Computed values

[PBE0-D3(BJ)//ωB97X-D3(BJ)] gas-phase dissociative ionization e⁻ + EtCp → C5H4 (SMILES [C]1C=CC=C1) + C2H5⁺ + 2 e⁻, parent molecule: ethylcyclopentadienyl radical (remark: not checked against measurements): thermodynamic threshold energy at 0 K = 12.51 eV
[CCSD(T)//ωB97X-D3(BJ)] gas-phase dissociative electron attachment e⁻ + YEtCl2 → YCl2⁻ + C2H5 (remark: not checked against measurements): thermodynamic threshold energy at 0 K = 1.18 eV